Simulation summary

According to r2SCAN, CoPtIr2Ge2Si6 in Pm has a shortest distance from Ge to its first shell of neighbours of 2.377 Å and a longest distance from Ge to its first shell of neighbours of 3.050 Å.
At the r2SCAN level, CGe$_2$MoWY$_2$ in Cm, monoclinic shows a shortest distance from Ge to its first shell of neighbours of 2.574 Å and a longest distance from Ge to its first shell of neighbours of 2.663 Å.
According to HSE06, GeSi$_5$ in P2/c, monoclinic has a shortest distance from Ge to its first shell of neighbours of 2.395 Å and a longest distance from Ge to its first shell of neighbours of 2.400 Å.
According to r2SCAN, Ca$_2$CuGe$_2$ in C2/m, monoclinic has a shortest distance from Ge to its first shell of neighbours of 2.503 Å and a longest distance from Ge to its first shell of neighbours of 3.249 Å.
According to r²SCAN+rVV10, CdGeMg$_2$S$_4$ in Cm, monoclinic (remark: doubtful: two programs disagree under rev-vdW-DF2) has a shortest distance from Ge to its first shell of neighbours of 2.462 Å.